Calculated properties

AM05 run on monoclinic In2SiGeO7 (space group P2_1, no. 4) (remark: doubtful: it includes the strain energy of another functional's geometry) finished: mixing energy relative to In2Si2O7 and In2Ge2O7 in the P21/c structure = 6.623 meV atom⁻¹